Calculated properties

[r²SCAN+rVV10] Cs2PuCl4F2 (C2/m): volume = 28.7 A^3/atom
[r2SCAN] Al8 C7 Zr1 (R3̄m): Zr 4d orbital occupancy per atom = 2.7, Al 3p orbital occupancy per atom = 1.5, C 2p orbital occupancy per atom = 3.8, occupied C 2p band center relative to the Fermi level = -2.95 eV
[r2SCAN] Y3Ni4In2 (C2/m): shortest Ni–Ni distance = 2.40 Å, NN Ni–In separation = 2.56 Å, NN Y–Ni separation = 2.79 Å
[r2SCAN] Ag1 Al1 Au2 (Imm2): average QTAIM charge of Au = -0.82 e, average QTAIM charge of Ag = -0.04 e, average QTAIM charge of Al = 1.69 e
[r2SCAN] Hf4Ru5In (P4/mmm): intensity reflection coefficient at 450 nm = 48 %, intensity reflection coefficient at 550 nm = 48 %, intensity reflection coefficient at 633 nm = 50 %, intensity reflection coefficient at 650 nm = 50 %
[r²SCAN+rVV10] C₁₈H₂₀CdN₆O₈ (P1̄): m_h* along b = 2.2 m_0, m_h* (4° from a*) = 43 m_0
[r2SCAN] As1 Ni8 V2 (C2/m): DOS at the Fermi level = 0.91 per eV per atom
[r2SCAN] Pd1 Pt9 Ru2 (P4/mmm): Ru 4d orbital occupancy per atom = 7.0, occupied Ru 4d band center relative to the Fermi level = -3.15 eV, Pd 4d orbital occupancy per atom = 9.2, occupied Pd 4d band center relative to the Fermi level = -2.84 eV, Pt 5d orbital occupancy per atom = 8.9, occupied Pt 5d band center relative to the Fermi level = -3.59 eV
[r2SCAN] Li1 O8 Tb1 W2 (P2/c): m_h* along b = 2.6 m_0, hole effective mass at 12° from [101̄] = 3.0 m_0, hole effective mass at 31° from [101] = 9.5 m_0
[r²SCAN+U] Co1 F6 Pd1 (R3̄): volume magnetization μ_0M = 0.36 T
[r²SCAN shifted to the HSE06 gap] Am1 Cl4 Li1 (I4₁/a): static index of refraction (electronic only) = 1.80, high-frequency dielectric constant = 3.25, refractive index at a wavelength of 589 nm = 1.84, Δn(λ → ∞) = 0.046, optical anisotropy Δn (589 nm) = 0.062, Abbe number = 24
[r²SCAN+U shifted to the HSE06 gap] Bi2 Co1 O6 Zn1 (R3): theoretical absorption edge offset above E_g = 0.20 eV, E_onset (direct absorption, α = 10/μm) = 1.12 eV, direct contribution to the absorption coefficient at 589 nm = 16 per μm, η_max of an ideal 0.5 μm thick solar cell (direct transitions only) = 20.3 %
[r2SCAN] Ag2 Al2 Ga1 (P3̄m1): Im ε_inter at ħω = 0.5 eV = 189, Im ε_inter at ħω = 0.75 eV = 145, Im ε_inter at ħω = 1 eV = 85, Im ε_inter at ħω = 1.25 eV = 58, Im ε_inter at ħω = 1.5 eV = 40, Im ε_inter at ħω = 2 eV = 22
[r²SCAN+rVV10] C₆H₁₃O₃P (P2₁/m): elastic modulus c46 = -0.2 GPa
[r2SCAN] Ir1 Ti2 V1 (P4/mmm): volume = 15.0 A^3/atom
[r2SCAN] P8 V1 W3 (Cm): volume magnetization μ_0M = 0.038 T, spin polarisation at the Fermi level = 12 %